Computed values

According to r2SCAN, the (01-13) surface of NaGa3SnP4 (space group P3m1) (remark: may be polar) has a surface energy per unit area of 0.90 J/m².
At the HSE06+D3 level, 4H-SnS2 (space group P63mc) shows an atomic volume of 21.8 Å³/atom.
According to r2SCAN, a (201) slab of Zr<sub>3</sub>S<sub>4</sub> (space group Cmmm) has a surface energy per unit area of 0.61 J/m².
According to HSE06, B2SeS (space group P-3m1) has a computed E<sub>g</sub> (direct) of 3.68 eV.
According to Boltzmann equation in r2SCAN, CdZnGe<sub>2</sub>As<sub>4</sub> (space group I-4) has a fractional contribution of intermode tunnelling to κ<sub>ph</sub> at T = 300 K from the phonon Boltzmann equation in r2SCAN of 1.02 %, a ratio of largest to smallest principal lattice thermal conductivity at 300 K from the phonon Boltzmann equation at the r²SCAN level of 1.02, a smallest eigenvalue of the κ<sub>L</sub> tensor at 300 K (r2SCAN-BTE) of 10.10 W m⁻¹ K⁻¹, a mean relative phonon linewidth at 300 K (BTE, r2SCAN) of 1.04 % and a r2SCAN BTE lattice thermal conductivity at 300 K, averaged over x, y and z of 10.18 W m⁻¹ K⁻¹.
According to r2SCAN, YFeCoSi<sub>2</sub> (space group I-4m2) has an atomic volume of 14.7 Å³/atom.
At the r2SCAN level, Tl2Ba2Pb2Mg3Ge4S16 (space group I-42d) (temperature: 300) shows a largest principal value of the r2SCAN BTE lattice thermal conductivity tensor at 300 K of 0.42 W m⁻¹ K⁻¹, an isotopically pure average lattice thermal conductivity at 300 K (r2SCAN, BTE) of 0.39 W m⁻¹ K⁻¹, a four-phonon contribution to the total scattering rate of heat-carrying phonons at 300 K (BTE, r2SCAN) of 29.9 %, a r2SCAN BTE mean free path Λ<sub>50</sub> at 50% thermal conductivity accumulation at 300 K of 23.1 nm, a phononic thermal conductivity κ<sub>ph</sub> parallel to the crystallographic a axis at 300 K from the BTE at the r2SCAN level of 0.42 W m⁻¹ K⁻¹ and a lattice thermal conductivity along the b axis at 300 K (BTE, r2SCAN) of 0.42 W m⁻¹ K⁻¹.
At the r2SCAN level, RbBiO<sub>3</sub> (space group Pm-3m) (remark: with spin-orbit coupling) shows an energy above the convex hull of competing phases of 93 meV atom⁻¹.
At the r2SCAN level, TiIr<sub>3</sub>O<sub>8</sub> (space group Immm) shows an elastic shear modulus of 99 GPa and an elastic modulus of 267 GPa.
According to DD-r2SCANH with spin-orbit coupling, marcasite-type FeSe2 (space group Pnnm) has a computed band-gap energy of 1.25 eV. In the lab, FeSe2 (Pnnm) shows a band gap of 0.9 eV.
At the HSE06 level, CsAu<sub>3</sub>S<sub>2</sub> (space group P-3m1) shows a computed E<sub>g</sub> (direct) of 3.05 eV.
According to Boltzmann equation in PET-MAD, on a structure that the potential relaxed and DFT didn't, InGaP2 (space group R3m) (temperature: 300) has an average phonon thermal conductivity at 300 K from Boltzmann transport with an ML potential of 32.92 W m⁻¹ K⁻¹, a phonon thermal conductivity in the direction of highest conductivity at 300 K from Boltzmann transport calculations with an ML potential of 34.82 W m⁻¹ K⁻¹, a smallest principal value of the MLIP-based BTE lattice thermal conductivity tensor at 300 K of 29.14 W m⁻¹ K⁻¹, a ratio of maximum to minimum directional lattice thermal conductivity at 300 K from the Boltzmann transport equation with a machine learning interatomic potential of 1.20, an isotopically pure mean κ<sub>L</sub> at 300 K (MLIP, BTE) of 33.58 W m⁻¹ K⁻¹ and an avg. phonon linewidth/frequency (300 K, BTE, ML potential) of 0.60 %.